Calculated properties

When the etch step *NbOCl + *Cl → NbOCl2(g) (the Nb is an adatom, and takes Cl from the terrace) on Nb(110) with 4.9 Cl per nm² on its terrace (1.23 nm² cell) is calculated with r²SCAN+rVV10 (remark: not checked against measurements; the open-shell product is less sure; the saddle may be that of another motion), the overall energy barrier, desorption included (largest energy rise from any state to any later state) is 5.36 eV.
When an O atom (bonded to 1 In and 3 Zn at 1.90 to 2.18 Å) in amorphous mixed oxide of indium, gallium and zinc in the atomic proportions 1:3:6 (defect-free, quenched sample 3) is calculated with r²SCAN with semicore states (remark: such values missed their lab check; a learned potential made the glass), the nuclear quadrupole coupling constant C_Q of ¹⁷O is 3.04 MHz.
We ran HSE06 on oxygen in an interstitial position (Oᵢ) in 4H-silicon carbide (4H polytype, charge +1, spin 1/2, about Cs symmetry, nucleus: C with 4 Si at 1.85 to 1.90 Å, 2.78 Å from the atom with the most spin, mean of 2 alike) and found that its isotropic HFCC for ¹³C is 19.1 MHz, its anisotropic ¹³C HFC A_aniso (A∥ = A_iso + 2A_aniso) is 3.44 MHz, its site spin magnetisation (Voronoi-cell integration) is 0.030 electrons, its PAW-sphere s spin population of the atom is 0.003 electrons and its local p-channel spin population (PAW-sphere projection) is 0.017 electrons.
When the ligand transfer F* + SiHCl(CH3)2 → H* + SiFCl(CH3)2, which hands H to a top Hf atom (originally bonded to 5 F and 1 O) on amorphous-phase HfO₂, θ(F) = 6.7 nm⁻² (1.19 nm² cell) is calculated with transition-state theory on ωB97M-V//r²SCAN+rVV10 (remark: r2SCAN+rVV10 missed its lab check on barriers; a higher saddle may lie on the way; one patch of a glass that a learned potential made; the barrier may be largely the molecule's release from another site; the products lie above the transition state; the surface is metastable, as it has a lower form), the log10 of the rate of passing over the activation barrier in s⁻¹ per available site, gas reactant at 1 Torr, 250 °C is -5.0, the log10 of the rate of passing over the activation barrier in s⁻¹ per available site, gas reactant at 1 Torr, 350 °C is -4.2, the log10(k/s⁻¹) from the adsorbed state at 150 °C is -6.3, the log10(k/s⁻¹) from the adsorbed state at 250 °C is -2.9 and the log10(k/s⁻¹) from the adsorbed state at 350 °C is -0.5.
When Mo(OAc)₂ → Mo(OAc) + OAc (gas phase) is calculated with ωB97M-V//ωB97X-D3(BJ) (remark: not checked against measurements), the bond cleavage energy at 0 K is 5.53 eV.
When one H2 molecule on free-standing pristine monolayer 1H-TaS2 is calculated with rev-vdW-DF2 (remark: r2SCAN+rVV10 missed its lab check on the few such cases measured; one such state, which may not be the lowest), the energy relative to the free gas (dissociated and chemisorbed) is -0.95 eV.
We ran ωB97M-V//r²SCAN+rVV10 on the reaction Hf* + 4 F* + 2 CF3COOH(g) → Hf vacancy + HfF2(CF3COO)2(g) + 2 HF(g) at a top Hf atom (originally bonded to 6 F) on (100) facet of HfF₄ (1.52 nm² cell) (remark: r2SCAN+rVV10 missed its lab check on which materials etch) and found that its ΔE_overall per atom removed is 3.99 eV.
When Sr-doped monoclinic Hf₀.₅Zr₀.₅O₂ (P21/c) with Sr on 3.12% of cation sites and charge-compensating vacancies on 1.56% of O sites (clamped to the polar phase's (001) plane at -1% biaxial strain, in its own lowest orientation, one quasi-random Zr16Hf15SrO63 cell) is calculated with r²SCAN+rVV10, the mean atomic charge of Sr from Bader analysis is 1.59 e, the mean atomic charge of Hf from Bader analysis is 2.71 e, the mean atomic charge of Zr from Bader analysis is 2.68 e and the mean atomic charge of O from Bader analysis is -1.35 e.
We ran LC-ωPBE-D3(BJ)/SMD//B3LYP-D4 on the aqueous oxidation of the Ge-Ge bond of GeH(GeH3)(SiH3)-GeH3 (a cluster model of SiGe) by peracetic acid (3 further explicit waters, etchant at 1 mol/L, one-step oxidation) (remark: this method missed its lab check) and found that its relative Gibbs energy of the pre-reactive complex (25 °C, separated reactants as zero) is 18.4 kJ mol⁻¹, its Gibbs energy of the transition state relative to the separated reactants (2 Ge-O bonds form, Ge-Ge breaks and O-O breaks, 25 °C) is 182.2 kJ/mol and its G(product complex) − G(separated reactants) at 25 °C is -321.5 kJ mol⁻¹.
We ran r²SCAN on vacant O site near the boundary between non-crystalline SiO₂ and non-crystalline InGaZnO₄ (model 2) (3.2 Å into the amorphous InGaZnO4 from interface 1, at a site bonded to 2 Ga + 1 Zn) (remark: one site in one model; a nearby site is lower; a lower state of another sort isn't counted; not converged with the cell's size; a lower structure may be missing; the same calculation in HSE06 missed its lab check) and found that its effective correlation energy U_eff at charge state +1 is -0.49 eV.
We ran LAK on r²SCAN geometries on an O atom (bonded to 1 In, 2 Ga and 1 Zn; to 2 Ga and 1 Zn without the defect; 2.44 Å from the defect) at an O vacancy (charge +2; the missing O was bonded to 1 In, 1 Ga and 1 Zn; nearest metals In at 2.2 Å, Ga at 2.5 Å, Zn at 2.7 Å, Zn at 3.0 Å and Ga at 3.8 Å) in amorphous mixed oxide of indium, gallium and zinc in the atomic proportions 1:3:2 (remark: such values missed their lab check; a learned potential made the glass; includes a lasting rearrangement of the glass) and found that its nuclear quadrupole coupling constant C_Q of ¹⁷O is -4.48 MHz.
When Sn_Nb in NbSi₂(101̄2) (Si-terminated, site depth 3.3 Å) is calculated with RPBE on rescaled rev-vdW-DF2 geometries (remark: the same calculation in rev-vdW-DF2 missed its lab check on pure metals; metastable, as a structure with a displaced host atom lies lower), the substitutional defect formation energy with chemical potentials from solid α-Sn and solid Nb is 4.19 eV and the E_segr from a like site at 4.1 Å depth to this site (negative if exothermic) is -0.41 eV.
We ran B3LYP-D4/C-PCM on the first transition state in the aqueous cleavage of the Si-O bond of Si(OH)-O at a corner of the cage Si4O6, whose other corners bear H (a cluster model of SiO2) by acid hydrolysis with H3O⁺ (3 further explicit waters, etchant at 1 mol/L, associative path; at this point: Si-O forms) and found that its Si–O distance to the leaving group is 1.665 Å, its imaginary frequency (absolute value) is 98 1/cm, its silicon–oxygen separation along the forming bond is 2.472 Å and its angle θ between the incipient bond and the bond to the leaving group (LG) is 81 deg.
We ran ωB97X-D3(BJ) on gaseous Ta(NtBu)(OH)2⁻ (singlet, anion of: (tert-butylimido)dihydroxotantalum) and found that its Hirshfeld partial charge on tantalum is 0.12 e, its q_Hirshfeld(NtBu) is -0.58 e and its Hirshfeld partial charge of each hydroxide ligand is -0.27 e.
We ran rev-vdW-DF2 on the reaction C6H6* → cyclo[CCHCHCHCHCH]* + H* on Al-terminated γ-TiAl(110) (remark: not checked against measurements) and found that its reaction energy for separately adsorbed reactants and products is 0.20 eV.
When the gas-phase dissociative ionization e⁻ + BHMeCl → BMeCl + H⁺ + 2 e⁻ is calculated with r²SCAN-D4//ωB97X-D3(BJ) (remark: not checked against measurements), the minimum energy thermochemically required for the reaction at 0 K is 17.81 eV.
When silicon at the coincidence-lattice interface of iridium (111) with the (0001) face of β-phase Si₃N₄ (one solute atom per 1.60 nm², matched at 25:3 surface cells, rotated by 30°, Si3N4 strained by 3.2% and 3.2%) is calculated with PBEsol (remark: the same calculation in r2SCAN missed its lab check; an idealized interface, with no sites tried inside the Si3N4), the Rice-Wang change in work of separation per solute atom, solute on the Ir fracture surface (negative if embrittling) is 0.19 eV.
We ran LAK on Heusler AlNi₂Sc (r2SCAN structure) and found that its mean Fermi velocity vF is 5.14 ×10⁵ m/s.
We ran ωB97M-V/SMD//B3LYP-D4 with no outer waters on aqueous C10H12N2O8⁴⁻ (singlet; ligand, in any protonation state: ethylenediaminetetraacetate) and found that its charge of the most negative donor atom in the intrinsic atomic orbital basis is -0.80 e.
We ran PBEsol on HSE06 geometries on a substitutional fluorine impurity at the oxygen site (FO) in zircon-type hafnium silicate (charge 0, spin 1/2, about Cs symmetry, nucleus: Si with 4 O at 1.64 to 1.66 Å and 1 Si at 2.66 Å, 2.66 Å from the atom with the most spin) (remark: this charge is never the stable one) and found that its site spin magnetisation (Voronoi-cell integration) is 0.094 electrons.
We ran HSE06 on Fe on Zr's site in monoclinic ZrO2 [P21/c] (charge +1, spin 5/2, about C1 symmetry) and found that its net spin magnetization summed over all Fe sites is 3.67 electrons, its net spin magnetization summed over all O sites is 1.33 electrons and its net spin magnetization summed over all Zr sites is 0.00 electrons.
We ran TASK on r²SCAN+rVV10 geometries on a shorted FeCAP made of (111)-oriented Pca21 Hf₀.₅Zr₀.₅O₂ and Ru(0001) electrodes (6 cation planes thick, ordered alloy, hcp Ru strained to fit the film, abrupt single-domain model, polarization counted from cubic fluorite, with 1/2 O removed and 1/2 F added for each outermost cation at its top interface, polarized away from the top interface) (remark: not checked against measurements) and found that its out-of-plane electric field Ez inside the film (negative if antiparallel to P) is 3.3 MV/cm.
When copper in an interstitial position (Cuᵢ) in ZB indium phosphide (in the lowest form on its migration path) is calculated with DD-r²SCAN (remark: the same calculation in r2SCAN missed its lab check), the relaxation volume in charge state +1 with the Fermi level at the valence band maximum is 8.6 Å³ and the relaxation volume in charge state +1 with the Fermi level at the conduction band minimum is 22.6 Å³.
We ran PBEsol on rescaled r²SCAN geometries on a free-standing [111] nanowire (d = 0.47 nm) of cubic tungsten (W) [Im3̄m] (3 atoms per repeat) (remark: this method missed its lab check on elements' work functions) and found that its work function Φ is 4.36 eV.
When oxygen vacancy in TaN(001)/a-SiO₂/TaN(001) stack (+4.0 O/nm²) (2.0 Å from the electrode's outer plane at interface 2, at a site bonded to 1 Si + 1 Ta, 8.0×10¹³ per cm²) is calculated with LAK (remark: one site in one model; in the electrode's N vacancy, the O ends in a void beside the site; not checked against measurements), the E_scav(O), this site → interstitial in the electrode interior (negative = exothermic) is 3.64 eV and the O scavenging energy with this site's O substituting at an already empty N site in the electrode (negative = energy gain) is 3.96 eV.
When a Zn atom (neighbours O at 1.94, 1.94, 1.96 and 2.04 Å; nearest metal Zn at 2.97 Å) in amorphous In-Ga-Zn oxide (In:Ga:Zn = 5:1:3) (defect-free, quenched sample 2) is calculated with LAK ΔSCF on r²SCAN geometries (remark: not checked against measurements; a learned potential made the glass), the zinc 2p core-level binding energy minus its mean value in the film without defects is -0.20 eV.
We ran r²SCAN+rVV10 on the reaction O-H* + Ru(tmm)(CO)3 → O-Ru(CO)3(tmm·H)* (Ru(tmm)(CO)3 = tricarbonyl(trimethylenemethane)ruthenium) at a full inhibitor layer of acetic acid (bound by AcOH + OH* → C2H3O2* + H2O; 3.4 per nm²) on amorphous SiO₂ surface bearing 4.1 OH groups per nm² (1.45 nm² cell) (remark: not checked against measurements; one patch of a glass that a learned potential made; the slab has a lower form) and found that its adsorbed-product state energy with respect to the isolated reactants is 0.74 eV.
We ran ωB97X-D3(BJ) on the formation of RuHI(CO)₃ from Ru(CO)₃ and HI by gas-phase oxidative addition and found that its iodine–hydrogen distance across the broken bond in the product is 3.34 Å, its MBO of the broken I–H bond in the product is 0.00, its Ru–I internuclear separation for the product's new bond is 2.62 Å, its Ru–I Mayer bond order in the product (new bond) is 0.85, its Ru–H internuclear separation for the product's new bond is 1.54 Å and its Ru–H Mayer bond order in the product (new bond) is 0.91.
We ran HSE06 on polar orthorhombic (Pca21) Hf0.5Zr0.5O2 with La on 3.12% of the cation sites and Ta on 3.12% of the cation sites (stress-free, one quasi-random Hf15Zr15LaTaO64 cell) (remark: not checked against measurements) and found that its ⟨ε∞⟩ is 4.56.
We ran optB88-vdW//rev-vdW-DF2 on CH₃N(CH₂)CHCHN(CH₃)CH₃* -> CH₃N(CH₂)CHCHN(CH₂)CH₃* + H* on δ-Ni₂Si(100) with Ni termination, in the b < a < c setting (remark: the same calculation in rev-vdW-DF2 missed its lab check) and found that its activation barrier relative to the adsorbed reactant is 0.71 eV.
We ran transition-state theory on HSE06-D3(BJ)//r²SCAN+rVV10 on the reaction Be (adatom) + Al (top layer) → Be (top layer) + Al (adatom) (an adatom's exchange into the top layer) on clean AlN(101̄0) surface (1.23 nm² cell) (remark: not checked against measurements) and found that its log10 of k in 1/s for the activated step at a temperature of 1100 °C is 9.1, its log10 of k in 1/s for the activated step at a temperature of 1350 °C is 9.7 and its log10 of k in 1/s for the activated step at a temperature of 1600 °C is 10.2.
When the reactant complex of the gas-phase protolysis HfCl4 + H2O2 → Hf(OOH)Cl3 + HCl (singlet) is calculated with ωB97X-D3(BJ), the H–Cl distance (bond formed in the reaction) is 2.30 Å and the Mayer bond order for the hydrogen–chlorine bond established in the course of the reaction is 0.07.